Relaxed structures from a DFT study of Hf on Al's site next to Mg on Al's site in AlN (P63mc)

They can include metastable forms and reference structures, such as a clean host or a free molecule. Learned potentials proposed many of the starting structures, and made any amorphous part.

A periodic cell (Al148HfMgN150, charge +1, net moment 1 μB), relaxed in HSE06:
300
Lattice="15.5237 0 0 -7.7618 13.4439 0 0 0 14.9044" pbc="T T T"
Al 0.008 1.798 0
Al 3.103 1.796 -0.001
Al 6.198 1.802 0
Al 9.277 1.857 0.005
Al 12.456 1.86 0.006
Al -1.544 4.496 0
Al 1.554 4.479 -0.001
Al 7.751 4.496 0
Al -0.011 7.151 0.002
Al 3.107 7.157 0
Al 6.217 7.154 0
Al 1.516 9.774 0.015
Al 4.694 9.796 0.005
Al -1.566 9.852 -0.001
Al -6.193 12.549 0
Al -3.127 12.549 0.002
Al 6.286 12.547 0.006
Al -0.092 12.559 0.015
N 0.001 1.794 1.896
N 3.1 1.795 1.895
N 6.194 1.817 1.896
N 9.314 1.799 1.899
N 12.432 1.817 1.898
N -1.552 4.481 1.897
N 1.552 4.477 1.895
N 4.655 4.481 1.894
N 7.76 4.486 1.898
N 10.866 4.484 1.897
N -0.014 7.142 1.898
N 3.118 7.145 1.896
N -3.108 7.168 1.896
N 6.212 7.167 1.898
N 9.313 7.17 1.895
N 1.55 9.723 1.881
N -4.661 9.858 1.896
N -1.556 9.857 1.899
N 4.662 9.856 1.9
N 7.763 9.858 1.897
N -6.21 12.55 1.897
N 6.236 12.548 1.898
N -3.137 12.55 1.898
N -0.119 12.615 1.881
N 3.208 12.608 1.944
Mg 1.512 11.629 2.436
Al 1.553 0.897 2.483
Al 4.651 0.9 2.479
Al 7.736 0.916 2.481
Al 10.883 0.948 2.514
Al 13.978 0.901 2.488
Al 0.001 3.586 2.483
Al 3.104 3.585 2.481
Al 6.203 3.596 2.484
Al 9.311 3.598 2.489
Al 12.423 3.604 2.49
Al -1.561 6.267 2.486
Al 1.552 6.268 2.479
Al 4.663 6.264 2.484
Al 7.764 6.276 2.486
Al 10.864 6.278 2.483
Al -0.012 8.931 2.48
Al 3.108 8.932 2.481
Al -3.11 8.96 2.481
Al 6.218 8.954 2.489
Al 9.316 8.959 2.483
Al -4.668 11.648 2.486
Al 4.709 11.641 2.514
Al 7.779 11.647 2.49
Al -1.587 11.658 2.48
N 1.551 0.896 4.381
N 4.656 0.897 4.38
N 7.759 0.909 4.387
N 10.871 0.914 4.401
N 13.969 0.896 4.387
N -0.001 3.585 4.381
N 3.105 3.586 4.38
N 6.208 3.591 4.382
N 9.313 3.587 4.385
N 12.418 3.59 4.386
N -1.559 6.271 4.383
N 1.552 6.273 4.38
N 4.662 6.271 4.382
N 7.763 6.275 4.382
N 10.864 6.275 4.38
N -3.108 8.961 4.38
N -0.008 8.953 4.385
N 3.114 8.954 4.387
N 6.211 8.962 4.385
N 9.313 8.961 4.38
N -4.664 11.648 4.383
N 4.674 11.647 4.401
N 7.766 11.649 4.386
N -1.566 11.65 4.385
N 1.551 11.651 4.616
Al 0.004 1.795 4.968
Al 3.102 1.795 4.965
Al 6.198 1.806 4.967
Al 9.31 1.804 4.982
Al 12.43 1.809 4.983
Al -1.551 4.482 4.97
Al 1.553 4.479 4.965
Al 4.655 4.481 4.969
Al 7.759 4.486 4.969
Al 10.865 4.487 4.97
Al -3.109 7.17 4.967
Al -0.007 7.155 4.967
Al 3.11 7.155 4.967
Al 6.212 7.167 4.969
Al 9.314 7.171 4.968
Al 1.551 9.777 4.991
Al -4.66 9.857 4.967
Al -1.561 9.855 4.968
Al 4.664 9.85 4.982
Al 7.766 9.856 4.97
Al -6.208 12.55 4.97
Al -3.121 12.55 4.967
Al -0.072 12.588 4.991
Al 3.172 12.587 4.998
Al 6.228 12.55 4.983
N 0 1.793 6.864
N 3.104 1.793 6.863
N 6.207 1.794 6.864
N 9.315 1.794 6.878
N 12.419 1.794 6.878
N -1.551 4.481 6.866
N 1.552 4.481 6.863
N 4.655 4.481 6.865
N 7.76 4.482 6.865
N 10.866 4.483 6.866
N -3.106 7.17 6.864
N 0 7.168 6.864
N 3.105 7.168 6.864
N 6.209 7.169 6.865
N 9.314 7.17 6.864
N -4.658 9.859 6.864
N -1.555 9.858 6.864
N 1.552 9.858 6.882
N 4.658 9.86 6.878
N 7.763 9.859 6.866
N -6.21 12.55 6.866
N -3.107 12.549 6.864
N -0.002 12.549 6.882
N 6.21 12.548 6.878
N 3.109 12.551 6.888
Al -1.555 6.273 7.45
Al 7.762 6.275 7.45
Al -4.66 11.65 7.45
Al 1.553 0.898 7.451
Al 4.653 0.898 7.45
Al 7.756 0.911 7.458
Al 10.867 0.908 7.472
Al 13.977 0.9 7.455
Al 0.001 3.586 7.451
Al 3.103 3.585 7.45
Al 6.207 3.588 7.451
Al 9.313 3.594 7.452
Al 12.419 3.593 7.453
Al 1.552 6.27 7.45
Al 4.658 6.271 7.451
Al 10.865 6.276 7.451
Al -3.11 8.96 7.45
Al -0.015 8.954 7.455
Al 3.114 8.952 7.458
Al 6.216 8.958 7.452
Al 9.315 8.961 7.451
Al -1.568 11.644 7.455
Al 4.667 11.647 7.472
Al 7.768 11.649 7.453
Al 1.553 11.653 7.467
N 1.553 0.897 9.347
N 4.655 0.897 9.346
N 7.757 0.898 9.349
N 13.976 0.899 9.348
N 0 3.586 9.347
N 3.104 3.585 9.347
N 6.208 3.586 9.347
N 9.313 3.59 9.346
N 12.418 3.59 9.347
N -1.554 6.275 9.345
N 1.552 6.273 9.346
N 4.656 6.273 9.347
N 7.762 6.275 9.345
N 10.866 6.275 9.347
N -3.106 8.962 9.346
N -0.003 8.961 9.347
N 3.103 8.958 9.349
N 6.213 8.96 9.346
N 9.315 8.962 9.347
N 7.765 11.649 9.347
N -4.658 11.65 9.345
N -1.556 11.65 9.347
N 10.866 0.892 9.377
N 1.555 11.653 9.37
N 4.652 11.654 9.377
Al 0.005 1.796 9.935
Al 3.104 1.794 9.934
Al 6.201 1.797 9.935
Al 9.303 1.804 9.927
Al 12.431 1.803 9.927
Al -1.55 4.485 9.931
Al 1.553 4.481 9.934
Al 4.655 4.481 9.933
Al 7.758 4.485 9.931
Al 10.866 4.486 9.933
Al -3.106 7.17 9.933
Al -0.001 7.164 9.931
Al 3.104 7.162 9.935
Al 6.21 7.166 9.931
Al 9.314 7.171 9.933
Al 1.549 9.847 9.932
Al 4.661 9.844 9.927
Al -4.658 9.859 9.933
Al -1.558 9.856 9.933
Al 7.765 9.857 9.933
Al -6.206 12.549 9.931
Al -3.111 12.55 9.931
Al -0.013 12.551 9.932
Al 6.224 12.554 9.927
Al 3.102 12.547 9.966
N 0.003 1.795 11.834
N 3.104 1.794 11.831
N 6.204 1.795 11.831
N 9.299 1.807 11.82
N 12.434 1.806 11.821
N -1.548 4.485 11.827
N 1.553 4.481 11.831
N 4.655 4.481 11.83
N 7.756 4.485 11.827
N 10.866 4.484 11.831
N -3.105 7.17 11.829
N -0.001 7.163 11.826
N 3.104 7.165 11.831
N 6.209 7.164 11.827
N 9.313 7.17 11.83
N 1.547 9.842 11.827
N 4.661 9.839 11.82
N -4.658 9.859 11.829
N -1.555 9.858 11.828
N 7.763 9.858 11.831
N -6.205 12.551 11.827
N -3.112 12.551 11.826
N -0.018 12.552 11.827
N 6.228 12.554 11.821
N 3.101 12.546 11.922
Al 1.555 0.897 12.417
Al 4.653 0.897 12.418
Al 7.753 0.903 12.413
Al 13.978 0.901 12.414
Al 10.866 0.957 12.367
Al 0.002 3.588 12.417
Al 3.104 3.585 12.417
Al 6.206 3.589 12.416
Al 9.307 3.602 12.414
Al 12.425 3.602 12.413
Al -1.554 6.274 12.415
Al 1.55 6.271 12.418
Al 4.658 6.27 12.416
Al 7.762 6.275 12.415
Al 10.866 6.278 12.417
Al -0.014 8.947 12.414
Al 6.22 8.949 12.414
Al -3.109 8.961 12.418
Al 3.105 8.952 12.413
Al 9.317 8.961 12.417
Al -1.573 11.648 12.414
Al 1.498 11.621 12.39
Al 4.709 11.621 12.367
Al 7.779 11.649 12.413
Al -4.658 11.65 12.415
N 1.552 0.896 14.316
N 4.655 0.896 14.317
N 7.764 0.904 14.312
N 13.966 0.894 14.319
N 10.867 1.054 14.269
N -0.001 3.586 14.316
N 3.104 3.585 14.315
N 6.208 3.589 14.313
N 9.303 3.62 14.312
N 12.429 3.62 14.31
N -1.558 6.274 14.311
N 1.551 6.273 14.317
N 4.66 6.271 14.313
N 7.764 6.276 14.313
N 10.865 6.28 14.314
N -0.03 8.931 14.306
N 6.233 8.936 14.312
N -3.112 8.959 14.314
N 3.112 8.962 14.312
N 9.319 8.959 14.314
N -4.661 11.647 14.311
N -1.595 11.642 14.306
N 1.419 11.575 14.307
N 4.794 11.574 14.269
N 7.797 11.644 14.31
Hf 3.118 12.556 14.834
Al 4.654 4.48 14.902
Al 10.866 4.498 14.902
Al -3.107 7.171 14.902
Al 9.315 7.171 14.901
Al -4.658 9.858 14.902
Al 7.775 9.851 14.902

A periodic cell (Al148HfMgN150), relaxed in HSE06:
300
Lattice="15.5237 0 0 -7.7618 13.4439 0 0 0 14.9044" pbc="T T T"
Al -0.002 1.791 0
Al 6.209 1.794 -0.001
Al 9.313 1.793 0.001
Al -1.554 4.477 -0.001
Al 1.552 4.478 0.001
Al 4.657 4.482 -0.001
Al 7.761 4.482 0
Al 10.865 4.481 0
Al -3.109 7.168 0.003
Al 0 7.173 0.014
Al 6.209 7.17 0.001
Al 9.312 7.17 0
Al -4.662 9.861 -0.001
Al -1.551 9.859 0.014
Al 1.55 9.859 0.034
Al -6.212 12.548 0
Al 6.208 12.548 0
Al -3.109 12.55 0
N -0.001 1.791 1.896
N 3.102 1.792 1.894
N 6.206 1.796 1.894
N 9.313 1.794 1.897
N 12.42 1.793 1.892
N -1.554 4.473 1.892
N 1.551 4.474 1.894
N 4.657 4.478 1.894
N 7.761 4.482 1.897
N 10.865 4.481 1.896
N -3.111 7.167 1.897
N -0.003 7.166 1.914
N 3.109 7.157 1.882
N 6.209 7.17 1.897
N 9.312 7.17 1.896
N -4.666 9.863 1.892
N -1.558 9.86 1.914
N 1.547 9.857 1.945
N 4.669 9.865 1.881
N 7.763 9.861 1.892
N -6.212 12.549 1.896
N 6.211 12.549 1.896
N -3.113 12.552 1.894
N -0.01 12.559 1.882
N 3.115 12.556 1.881
Al 1.551 0.896 2.481
Al 4.655 0.9 2.48
Al 7.759 0.901 2.486
Al 10.868 0.898 2.484
Al 13.969 0.895 2.482
Al -0.001 3.581 2.481
Al 3.107 3.583 2.48
Al 6.208 3.585 2.483
Al 9.312 3.584 2.484
Al 12.416 3.581 2.481
Al -1.563 6.262 2.475
Al 1.563 6.267 2.473
Al 4.659 6.27 2.486
Al 7.76 6.274 2.484
Al 10.86 6.271 2.485
Al 3.133 8.948 2.49
Al -3.121 8.96 2.475
Al -0.015 8.955 2.537
Al 6.211 8.965 2.483
Al 9.308 8.963 2.48
Al -4.662 11.654 2.481
Al -1.553 11.665 2.473
Al 1.553 11.684 2.49
Al 4.655 11.651 2.482
Al 7.759 11.651 2.482
N 3.24 8.886 4.338
N 1.553 11.808 4.338
N 1.551 0.896 4.379
N 4.652 0.905 4.377
N 7.746 0.926 4.383
N 10.88 0.926 4.378
N 13.973 0.897 4.381
N 0 3.579 4.381
N 3.108 3.578 4.377
N 6.21 3.586 4.381
N 9.312 3.589 4.381
N 12.413 3.581 4.377
N -1.583 6.234 4.368
N 4.674 6.246 4.383
N 1.567 6.254 4.369
N 7.764 6.271 4.381
N 10.86 6.271 4.383
N -0.118 8.895 4.445
N -3.155 8.957 4.368
N 6.241 8.96 4.378
N 9.307 8.961 4.377
N -4.663 11.655 4.381
N -1.562 11.675 4.369
N 4.659 11.653 4.381
N 7.762 11.653 4.381
Al -0.016 7.101 4.905
Al -1.622 9.881 4.905
Mg 1.606 9.891 4.879
Al 0 1.787 4.966
Al 3.101 1.791 4.965
Al 6.202 1.802 4.968
Al 9.314 1.795 4.961
Al 12.423 1.796 4.967
Al -1.562 4.457 4.963
Al 1.559 4.467 4.961
Al 4.661 4.472 4.968
Al 7.76 4.481 4.965
Al 10.864 4.478 4.964
Al -3.112 7.167 4.955
Al 3.128 7.162 4.955
Al 6.211 7.17 4.961
Al 9.31 7.171 4.964
Al 4.681 9.847 4.956
Al -4.683 9.864 4.963
Al 7.766 9.862 4.967
Al 6.207 12.547 4.965
Al -6.215 12.551 4.966
Al -3.115 12.562 4.961
Al 0.004 12.573 4.955
Al 3.105 12.575 4.956
N 0.004 6.999 6.818
N -1.699 9.949 6.818
N -0.001 1.785 6.865
N 3.1 1.791 6.864
N 6.205 1.797 6.869
N 9.314 1.796 6.866
N 12.423 1.793 6.866
N -1.565 4.443 6.863
N 1.565 4.443 6.862
N 4.658 4.476 6.869
N 7.761 4.482 6.865
N 10.867 4.481 6.866
N -3.098 7.175 6.865
N 3.105 7.164 6.871
N 6.212 7.169 6.866
N 9.314 7.171 6.866
N -4.697 9.868 6.863
N 4.694 9.864 6.865
N 7.763 9.863 6.866
N -6.217 12.552 6.865
N -3.133 12.579 6.862
N -0.006 12.552 6.871
N 3.127 12.578 6.865
N 6.213 12.551 6.865
N 1.67 9.928 6.951
Hf -0.009 8.958 7.347
Al 9.312 3.587 7.449
Al 7.761 6.272 7.449
Al 10.861 6.271 7.449
Al 4.663 11.656 7.447
Al 1.55 0.896 7.451
Al 4.648 0.913 7.454
Al 7.76 0.907 7.45
Al 10.873 0.91 7.452
Al 13.971 0.894 7.451
Al 0 3.569 7.45
Al 3.114 3.57 7.454
Al 6.212 3.587 7.453
Al 12.408 3.571 7.455
Al -1.584 6.209 7.453
Al 1.591 6.21 7.452
Al 4.665 6.269 7.45
Al -3.177 8.969 7.453
Al 3.171 8.962 7.462
Al 6.224 8.962 7.452
Al 9.296 8.962 7.455
Al -4.671 11.661 7.45
Al -1.589 11.718 7.452
Al 1.584 11.71 7.462
Al 7.759 11.653 7.451
N 13.971 0.897 9.35
N 0 3.585 9.35
N 9.314 3.588 9.348
N -1.554 6.269 9.348
N 7.763 6.273 9.348
N 10.868 6.275 9.348
N -3.11 8.965 9.348
N -4.659 11.653 9.35
N 7.762 11.652 9.35
N 1.552 0.897 9.35
N 4.656 0.9 9.352
N 7.76 0.901 9.35
N 10.867 0.903 9.352
N 3.106 3.583 9.352
N 6.211 3.587 9.351
N 12.417 3.585 9.353
N 1.553 6.27 9.35
N 4.659 6.271 9.35
N -0.01 8.958 9.409
N 3.121 8.956 9.365
N 6.215 8.961 9.352
N 9.313 8.962 9.353
N -1.556 11.655 9.35
N 1.554 11.671 9.365
N 4.657 11.652 9.351
Al -0.001 1.79 9.936
Al 3.103 1.792 9.94
Al 6.209 1.796 9.937
Al 9.314 1.796 9.936
Al 12.42 1.793 9.939
Al -1.555 4.473 9.942
Al 1.554 4.473 9.941
Al 4.659 4.48 9.937
Al 7.762 4.482 9.936
Al 10.864 4.482 9.937
Al -3.108 7.169 9.94
Al 3.111 7.166 9.945
Al 6.212 7.169 9.936
Al 9.313 7.169 9.937
Al -4.667 9.863 9.942
Al 1.581 9.876 9.944
Al 4.668 9.861 9.944
Al 7.762 9.86 9.939
Al -6.213 12.549 9.936
Al 6.209 12.549 9.934
Al -3.112 12.555 9.941
Al -0.001 12.556 9.945
Al 3.111 12.558 9.944
Al -0.001 7.138 9.969
Al -1.581 9.876 9.969
N -0.001 1.793 11.833
N 3.103 1.792 11.835
N 6.208 1.794 11.833
N 9.313 1.795 11.832
N 12.419 1.794 11.834
N -1.553 4.482 11.837
N 1.552 4.481 11.836
N 4.657 4.481 11.833
N 7.762 4.482 11.833
N 10.866 4.483 11.833
N -3.103 7.172 11.837
N -0.001 7.166 11.85
N 3.103 7.169 11.841
N 6.21 7.169 11.832
N 9.314 7.17 11.833
N -4.657 9.859 11.837
N -1.557 9.861 11.85
N 1.555 9.861 11.837
N 4.659 9.859 11.839
N 7.762 9.86 11.834
N -6.21 12.548 11.833
N -3.106 12.549 11.836
N -0.003 12.548 11.841
N 6.21 12.549 11.831
N 3.105 12.55 11.839
Al 1.551 0.896 12.421
Al 4.657 0.899 12.421
Al 7.761 0.9 12.421
Al 10.866 0.899 12.421
Al 13.971 0.896 12.42
Al 0 3.583 12.422
Al 3.106 3.585 12.421
Al 6.21 3.586 12.42
Al 9.313 3.586 12.421
Al 12.416 3.585 12.421
Al -1.556 6.271 12.434
Al 1.555 6.27 12.433
Al 4.659 6.273 12.421
Al 7.761 6.274 12.421
Al 10.864 6.273 12.422
Al -3.109 8.962 12.434
Al 0.004 8.966 12.43
Al 3.105 8.964 12.429
Al 6.211 8.961 12.421
Al 9.312 8.962 12.421
Al -4.66 11.653 12.422
Al -1.555 11.657 12.433
Al 1.553 11.652 12.429
Al 4.659 11.654 12.421
Al 7.761 11.652 12.42
N 1.551 0.896 14.317
N 4.656 0.897 14.316
N 7.761 0.9 14.313
N 10.865 0.9 14.314
N 13.971 0.896 14.315
N -0.001 3.583 14.316
N 3.104 3.585 14.316
N 6.209 3.586 14.316
N 9.313 3.586 14.317
N 12.417 3.586 14.316
N -1.553 6.274 14.327
N 1.549 6.272 14.324
N 4.659 6.273 14.313
N 7.761 6.274 14.317
N 10.865 6.274 14.317
N -3.106 8.963 14.327
N 0.001 8.964 14.329
N 3.1 8.965 14.326
N 6.211 8.961 14.314
N 9.313 8.962 14.316
N 1.551 11.647 14.326
N -4.66 11.653 14.316
N -1.556 11.651 14.324
N 4.659 11.654 14.311
N 7.761 11.652 14.315
Al 3.103 1.793 14.903
Al 12.418 1.792 14.902
Al 3.107 7.168 14.902
Al 4.66 9.862 14.9
Al 7.76 9.86 14.902
Al 3.108 12.55 14.9
Al -0.001 12.552 14.902

A periodic cell (Al148HfMgN150, charge -1, net moment 1 μB), relaxed in HSE06:
300
Lattice="15.5237 0 0 -7.7618 13.4439 0 0 0 14.9044" pbc="T T T"
Al 0.001 1.793 0
Al 3.103 1.793 0
Al 6.208 1.79 0.001
Al -1.549 4.478 0.001
Al 1.552 4.48 0
Al 4.653 4.479 0.001
Al 7.757 4.48 0.003
Al 10.868 4.479 0.007
Al -3.1 7.168 0.003
Al 0.004 7.171 0.001
Al 3.101 7.171 0.001
Al 6.206 7.167 0.003
Al -4.656 9.864 0.003
Al -1.549 9.861 0.001
Al 1.553 9.86 -0.001
Al 7.76 9.862 0.007
Al 0.001 12.548 -0.001
Al 3.104 12.548 -0.001
Al -6.211 12.552 0.001
Al -3.103 12.551 0.001
N 0 1.793 1.897
N 3.104 1.793 1.897
N 6.209 1.789 1.895
N 9.314 1.787 1.891
N 12.419 1.79 1.893
N -1.549 4.477 1.894
N 1.552 4.481 1.897
N 4.652 4.479 1.893
N 7.759 4.482 1.901
N 10.869 4.479 1.901
N -3.103 7.169 1.9
N 0.003 7.172 1.895
N 3.101 7.172 1.895
N 6.209 7.168 1.901
N 9.31 7.168 1.897
N -4.657 9.861 1.9
N -1.547 9.862 1.895
N 1.553 9.86 1.896
N 4.652 9.861 1.891
N 7.761 9.863 1.901
N 0.002 12.548 1.896
N 3.104 12.547 1.895
N 6.207 12.549 1.893
N -6.212 12.553 1.894
N -3.102 12.55 1.895
Al 1.552 0.898 2.487
Al 4.657 0.897 2.485
Al 7.762 0.897 2.485
Al 10.866 0.896 2.482
Al 13.971 0.896 2.482
Al 0.001 3.585 2.487
Al 3.104 3.585 2.487
Al 6.205 3.583 2.481
Al 9.312 3.58 2.476
Al 12.423 3.582 2.48
Al -1.548 6.271 2.476
Al 1.553 6.274 2.485
Al 4.654 6.271 2.481
Al 7.762 6.274 2.506
Al 10.863 6.275 2.485
Al -3.101 8.965 2.474
Al 0.003 8.962 2.482
Al 3.105 8.963 2.485
Al 6.204 8.963 2.476
Al 9.313 8.959 2.485
Al -4.657 11.657 2.476
Al -1.551 11.654 2.482
Al 1.553 11.652 2.484
Al 4.656 11.651 2.482
Al 7.761 11.656 2.48
N 1.552 0.898 4.383
N 4.654 0.896 4.379
N 7.761 0.896 4.38
N 10.868 0.894 4.376
N 13.973 0.897 4.377
N 0.001 3.584 4.383
N 3.101 3.583 4.383
N 6.197 3.578 4.367
N 9.318 3.572 4.358
N 12.429 3.579 4.372
N -1.542 6.269 4.367
N 1.55 6.272 4.379
N 4.644 6.267 4.367
N 7.765 6.276 4.414
N 10.87 6.271 4.384
N -3.096 8.968 4.364
N 0.004 8.961 4.376
N 3.104 8.963 4.38
N 6.2 8.972 4.358
N 9.314 8.968 4.384
N -4.657 11.663 4.367
N -1.552 11.656 4.376
N 1.552 11.652 4.38
N 4.656 11.654 4.376
N 7.762 11.664 4.372
Al 10.865 4.464 4.942
Al -3.089 7.174 4.945
Al -4.646 9.87 4.945
Al 7.746 9.866 4.942
Al 0 1.793 4.969
Al 3.105 1.793 4.971
Al 6.206 1.792 4.971
Al 9.315 1.79 4.97
Al 12.42 1.79 4.964
Al -1.551 4.483 4.969
Al 1.553 4.482 4.971
Al 4.658 4.482 4.97
Al 7.76 4.456 4.976
Al 0.001 7.169 4.968
Al 3.103 7.168 4.971
Al 6.186 7.181 4.976
Al 9.326 7.177 5.011
Al -1.545 9.863 4.959
Al 1.554 9.859 4.969
Al 4.655 9.861 4.97
Al -6.207 12.548 4.969
Al -3.105 12.549 4.968
Al 0 12.549 4.969
Al 3.105 12.548 4.968
Al 6.207 12.55 4.964
N 7.76 4.334 6.823
N 10.874 4.442 6.826
N -3.056 7.18 6.827
N 6.08 7.242 6.823
N -4.624 9.896 6.827
N -1.535 9.869 6.848
N 7.732 9.885 6.827
N 0 1.793 6.867
N 3.102 1.791 6.868
N 6.194 1.763 6.864
N 9.327 1.762 6.865
N 12.424 1.783 6.859
N -1.551 4.484 6.868
N 1.549 4.479 6.868
N 4.653 4.479 6.868
N 0.001 7.171 6.865
N 3.071 7.172 6.864
N 9.434 7.239 6.908
N 1.551 9.862 6.864
N 4.637 9.886 6.865
N -6.207 12.548 6.868
N -3.103 12.548 6.865
N 0.002 12.545 6.864
N 3.104 12.547 6.864
N 6.204 12.557 6.86
Al 7.761 0.894 7.448
Al 6.211 3.561 7.446
Al 9.308 3.563 7.439
Al 12.424 3.573 7.445
Mg 7.719 6.249 7.415
Al 10.937 6.242 7.36
Al 4.636 6.287 7.446
Al -3.09 8.971 7.424
Al 0.002 8.964 7.449
Al 3.102 8.963 7.448
Al 6.187 8.968 7.439
Al 9.321 9.04 7.36
Al -1.55 11.653 7.449
Al 1.553 11.652 7.45
Al 7.754 11.662 7.445
Al 1.552 0.896 7.455
Al 4.651 0.888 7.456
Al 10.872 0.889 7.452
Al 13.973 0.897 7.451
Al 0 3.585 7.455
Al 3.106 3.586 7.454
Al -1.545 6.28 7.467
Al 1.542 6.273 7.456
Al -4.648 11.655 7.467
Al 4.653 11.66 7.452
N 11.03 6.129 9.232
N 9.271 9.177 9.233
N 13.974 0.898 9.349
N 12.446 3.545 9.344
N -3.062 8.988 9.307
N 0.011 8.966 9.349
N -1.544 11.66 9.349
N 1.554 11.652 9.35
N 7.74 11.696 9.344
N 1.553 0.896 9.352
N 4.65 0.888 9.354
N 7.761 0.892 9.351
N 10.87 0.891 9.353
N 0 3.586 9.352
N 3.099 3.582 9.353
N 6.188 3.553 9.352
N 9.313 3.571 9.352
N -1.548 6.288 9.366
N 1.541 6.272 9.354
N 4.618 6.272 9.352
N 3.101 8.964 9.351
N 6.197 8.969 9.352
N -4.643 11.648 9.365
N 4.654 11.657 9.353
N 7.657 6.213 9.483
Hf 9.421 7.232 9.817
Al 0.001 1.793 9.935
Al 3.104 1.791 9.936
Al 6.201 1.778 9.937
Al 9.313 1.785 9.935
Al 12.427 1.776 9.939
Al 10.897 4.413 9.923
Al -1.553 4.491 9.934
Al 1.551 4.482 9.936
Al 4.656 4.481 9.932
Al -0.004 7.174 9.941
Al 3.088 7.171 9.937
Al -1.538 9.867 9.926
Al 1.555 9.861 9.935
Al 4.65 9.862 9.935
Al 7.718 9.919 9.923
Al -6.202 12.542 9.934
Al -3.103 12.543 9.941
Al 0.003 12.549 9.935
Al 3.102 12.546 9.937
Al 6.199 12.563 9.939
Al 7.733 4.444 9.956
Al -3.126 7.209 9.967
Al 6.163 7.164 9.956
Al -4.634 9.822 9.967
N -0.001 1.792 11.834
N 3.104 1.792 11.836
N 6.207 1.784 11.837
N 9.317 1.788 11.836
N 12.42 1.79 11.838
N -1.55 4.479 11.837
N 1.551 4.481 11.836
N 4.654 4.48 11.838
N 10.869 4.484 11.828
N 0.006 7.173 11.841
N 3.095 7.172 11.837
N -1.551 9.86 11.831
N 1.553 9.861 11.835
N 4.655 9.863 11.836
N 7.765 9.86 11.828
N 0.002 12.547 11.835
N 3.104 12.547 11.836
N 6.207 12.55 11.838
N -6.21 12.551 11.837
N -3.1 12.552 11.841
N 7.754 4.45 11.861
N -3.078 7.166 11.874
N 6.178 7.179 11.86
N 9.295 7.159 11.937
N -4.648 9.884 11.874
Al 1.551 0.898 12.418
Al 4.656 0.896 12.422
Al 7.762 0.895 12.419
Al 10.867 0.895 12.42
Al 13.973 0.897 12.423
Al 0 3.583 12.418
Al 3.103 3.584 12.419
Al 6.201 3.573 12.429
Al 9.316 3.583 12.425
Al 12.421 3.586 12.42
Al -1.538 6.269 12.431
Al 1.551 6.273 12.422
Al 4.643 6.273 12.429
Al 7.729 6.255 12.417
Al 10.882 6.28 12.444
Al -3.104 8.963 12.431
Al 0 8.964 12.419
Al 3.104 8.963 12.419
Al 6.208 8.965 12.425
Al 9.327 8.973 12.444
Al -4.654 11.666 12.431
Al -1.552 11.651 12.419
Al 1.552 11.651 12.42
Al 4.655 11.653 12.42
Al 7.764 11.653 12.42
N 1.551 0.899 14.317
N 4.655 0.897 14.319
N 7.761 0.895 14.317
N 10.867 0.895 14.317
N 13.972 0.897 14.319
N 0.001 3.583 14.317
N 3.101 3.583 14.317
N 6.203 3.579 14.326
N 9.317 3.584 14.325
N 12.42 3.584 14.318
N -1.544 6.269 14.33
N 1.552 6.272 14.319
N 4.649 6.271 14.326
N 7.746 6.265 14.326
N 10.872 6.268 14.337
N -3.102 8.965 14.331
N 0.001 8.964 14.318
N 3.103 8.963 14.317
N 6.21 8.966 14.325
N 9.312 8.971 14.337
N -4.657 11.662 14.33
N -1.551 11.652 14.318
N 1.553 11.652 14.318
N 4.656 11.653 14.317
N 7.761 11.653 14.318
Al 9.314 1.79 14.902
Al 12.419 1.791 14.902
Al 9.304 7.165 14.895
Al 4.655 9.86 14.902
Al 6.208 12.548 14.902
